Simulation summary

At the DFT (r2SCAN) level, N on S's site next to Ta on Mo's site in 2H-MoS2 (P63/mmc) (2H polytype, at the measured lattice, charge 0, Cs symmetry) shows a mean distance from N to 2 Mo neighbours (for the defect's N) of 1.995 Å and a net spin moment of 0 μB.